## amorphous form of InGaZnO4, O atom (bonded to 1 In, 1 Ga and 2 Zn; 3.91 Å from the defect) at interstitial H (charge -1; as a hydroxyl; nearest metals Ga at 2.4 Å, Ga at 2.5 Å, Ga at 2.7 Å, In at 2.8 Å and Ga at 2.9 Å)
r²SCAN results
remark: such values missed their lab check; a learned potential made the glass; it may ionize in a larger cell; metals trap two of the electrons, and in HSE06 such forms are almost never as stable as charge +1
¹⁷O quadrupole coupling C_Q (eQV_zz/h): -2.79 MHz
ηQ: 0.87